First-principles data

SrNiIrAs2 in No. 119 by r2SCAN meta-GGA -> product of resistivity and electron mean free path along the least favourable axis 16.1 ×10⁻¹⁶ Ω m², spin polarisation of the current 11 %
La2Mg17Ru4 in No. 121 by r2SCAN meta-GGA -> product of resistivity and electron mean free path along the least favourable axis 33.4 ×10⁻¹⁶ Ω m²
Ca2PdP3 in No. 14 by r2SCAN meta-GGA -> product of resistivity and electron mean free path along the least favourable axis 75.5 ×10⁻¹⁶ Ω m²
Ba2ZnIn3Al4 in No. 115 by r2SCAN meta-GGA -> product of resistivity and electron mean free path along the least favourable axis 71.8 ×10⁻¹⁶ Ω m²
MgNi6Sn in No. 187 by r2SCAN meta-GGA -> product of resistivity and electron mean free path along the least favourable axis 28.0 ×10⁻¹⁶ Ω m²
Y8CuGe5 in I-4 by r2SCAN meta-GGA -> product of resistivity and electron mean free path along the least favourable axis 99.4 ×10⁻¹⁶ Ω m², spin polarisation of the current 25 %
Nb2WFe in No. 123 by r2SCAN meta-GGA -> product of resistivity and electron mean free path along the least favourable axis 9.17 ×10⁻¹⁶ Ω m², spin polarisation of the current -25 %
V3CrB4 in Pmm2 by r2SCAN meta-GGA -> product of resistivity and electron mean free path along the least favourable axis 16.1 ×10⁻¹⁶ Ω m²
Zr2Co3Ru in No. 194 by r2SCAN meta-GGA -> product of resistivity and electron mean free path along the least favourable axis 21.1 ×10⁻¹⁶ Ω m²
WFeB3 in No. 63 by r2SCAN meta-GGA -> product of resistivity and electron mean free path along the least favourable axis 16.9 ×10⁻¹⁶ Ω m²
Zr2Cu in I4/mcm by r2SCAN meta-GGA -> product of resistivity and electron mean free path along the least favourable axis 11.0 ×10⁻¹⁶ Ω m²
Mg12Ag2Ga5 in No. 12 by r2SCAN meta-GGA -> product of resistivity and electron mean free path along the least favourable axis 25.7 ×10⁻¹⁶ Ω m²